diffusion Monte Carlo on cohesion (with LDA's fixed nodes) run on melilite-type Be₂Y₂SiO₇ finished: DMC atomization energy per atom = 6.84 eV/atom
diffusion Monte Carlo on cohesion (with LDA's fixed nodes) run on B₃AsO₆ (#146) finished: DMC atomization energy per atom = 6.04 eV/atom
diffusion Monte Carlo on cohesion (with LDA's fixed nodes) run on akimotoite (magnesium metasilicate) (#148) finished: DMC atomization energy per atom = 5.93 eV/atom
diffusion Monte Carlo on cohesion (with LDA's fixed nodes) run on zinc-blende boron monophosphide (#216) finished: DMC atomization energy per atom = 5.21 eV/atom [observed: cohesive energy = 5.04 eV per atom (heats of formation)]
diffusion Monte Carlo on cohesion (with LDA's fixed nodes) run on silicon dioxide (#122) finished: DMC atomization energy per atom = 6.51 eV/atom [observed: SiO2 (quartz, P3121): cohesive energy = 1851 kJ/mol (0 K)]
diffusion Monte Carlo on cohesion (with LDA's fixed nodes) run on alpha-calcium difluoride finished: DMC atomization energy per atom = 5.44 eV/atom [observed: cohesive energy = 1548 kJ/mol (enthalpy of atomization)]
diffusion Monte Carlo on cohesion (with LDA's fixed nodes) run on Be3N2 (Ia-3) finished: DMC atomization energy per atom = 5.19 eV/atom
diffusion Monte Carlo on cohesion (with LDA's fixed nodes) run on Li₄TeO₅ (#87) finished: DMC atomization energy per atom = 4.07 eV/atom
diffusion Monte Carlo on cohesion (with LDA's fixed nodes) run on BeMgH₄ (#62) finished: DMC atomization energy per atom = 2.58 eV/atom
diffusion Monte Carlo on cohesion (with LDA's fixed nodes) run on Mg4Se3S (R3m) finished: DMC atomization energy per atom = 3.66 eV/atom
diffusion Monte Carlo on cohesion (with LDA's fixed nodes) run on B₄O₅S (#5) finished: DMC atomization energy per atom = 6.32 eV/atom
diffusion Monte Carlo on cohesion (with LDA's fixed nodes) run on ZrMgN₂ (#166) finished: DMC atomization energy per atom = 5.94 eV/atom
diffusion Monte Carlo on cohesion (with LDA's fixed nodes) run on tetrafluorosilane (#217) finished: DMC atomization energy per atom = 5.09 eV/atom
diffusion Monte Carlo on cohesion (with LDA's fixed nodes) run on Ba4SrO5 (I4/m) finished: DMC atomization energy per atom = 5.16 eV/atom
diffusion Monte Carlo on cohesion (with LDA's fixed nodes) run on CH (P-3m1) finished: DMC atomization energy per atom = 5.15 eV/atom
diffusion Monte Carlo on cohesion (with LDA's fixed nodes) run on RbSbO₃ (#148) finished: DMC atomization energy per atom = 4.22 eV/atom